compound  case  method  remark  minimum nonbonded H(ads)···Cl(surf) distance [Å]  largest change in Pt–C bond distance upon adsorption [Å]
Pt(MeCp)Me3 adsorbed on Si0.5Ge0.5(100)-(2×1), with one Cl on each dimer atom  molecular adsorbate, areal density 0.82 nm⁻²  r²SCAN+rVV10  one random arrangement of the alloy  2.82  0.021